[HSE06-D3(BJ)//r²SCAN+rVV10] clean InSb(110), neutral Al atom on In's site, 1.80 nm² cell (remark: r2SCAN+rVV10 missed its lab check): surface segregation energy from the 6th atomic layer, negative if favorable = 0.25 eV, segregation energy from the sixth atomic layer to the second atomic layer, negative if favourable = -0.03 eV, ΔE_seg from layer 6 to layer 3, negative when the atom prefers layer 3 = -0.01 eV, E(layer 4) − E(layer 6) = 0.00 eV